crystal, space group, system, functional, result
tetragonal Sr3Ga2O6(101) slab, I4/mmm, 3.8 Å film, MS1, VBM depth below vacuum 5.28 eV
Mg6MnGa2, -, "(10-10) film, about 14 Å thick (on the ordered crystal's own axes), with Al for the outermost Ga", HSE12s, total magnetic moment per atom 0.48 μB per atom